Computed values

NaBrF$_{2}$ (#194); LDA (remark: doubtful: the cell is unstable against strain in DFT); elastic stiffness coefficient c$_{11}$: 52.06 GPa; elastic stiffness coefficient c$_{12}$: 21.85 GPa; elastic stiffness coefficient c$_{13}$: 30.52 GPa; elastic stiffness coefficient c$_{33}$: 85.23 GPa; elastic stiffness coefficient c$_{44}$: -12.15 GPa
Zr$_{4}$C$_{2}$SbS (#187); PBEsol; modulus of rigidity (Hill average): 84.51 GPa; Young's modulus (Voigt–Reuss–Hill average): 215.9 GPa; elastic stiffness coefficient c$_{11}$: 241.1 GPa; elastic stiffness coefficient c$_{12}$: 121.7 GPa; elastic stiffness coefficient c$_{13}$: 113.4 GPa; elastic stiffness coefficient c$_{33}$: 277.4 GPa
Zn$_{3}$CaSSe$_{3}$ (#156); r2SCAN; crystal density: 4.279 g/cm³; mean nearest-neighbour distance: 2.454 Å; lattice parameter a: 4.053 Å; lattice constant c: 13.78 Å; average distance from the Ca site to its 4 nearest neighbors: 2.751 Å
Al$_{6}$Ir$_{4}$NbTa (#139); HISS; calculated energy gap: 0.0 eV
CuHgInTe3 (P1); r2SCAN+D4 (remark: doubtful: so small a gap may close between the k-points); calculated energy gap: 0.0 eV
Nb2Ag (Fmmm), on the lattice of Nb2Cu; HSE06; calculated energy gap: 0.0 eV
RbZn2AlS4 (I-42m); r2SCAN; wavenumber of the lowest-lying optical phonon at the Brillouin zone centre (negative if imaginary): 66.22 cm⁻¹; mean clamped-ion dielectric constant: 5.020; isotropically averaged refractive index n(λ → ∞): 2.241
HfFe$_{4}$Si$_{3}$ (#123); SCAN; volume per atom: 11 Å³ per atom
Hg$_{3}$BeS$_{2}$Se$_{2}$ (#42), -1% biaxial strain in the (001) plane; HSE06; calculated energy gap: 1.0 eV
Li$_{2}$RbCs$_{3}$P$_{2}$ (#6), +3% uniaxial strain along [100]; HSE06; calculated energy gap: 1.6 eV
SnIn$_{2}$ZnO$_{6}$ (#146); PBEsol+D3(BJ); orientationally averaged effective hole mass (harmonic average): 1.912 mₑ
Ti$_{3}$O (#167); HISS (remark: without LO-TO splitting); highest Γ-point phonon frequency: 547 cm⁻¹